GGA-PBEsol predicts that lonsdaleite (carbon) (No. 194) (+2% biaxial strain parallel to (0001)) has a lattice strain perpendicular to the (0001) planes of -0.047 %. HSE gives a nanosheet of platinum(IV) selenide (+2.4% in-plane uniaxial strain perpendicular to the shortest lattice vector) an EA of 4.3 eV.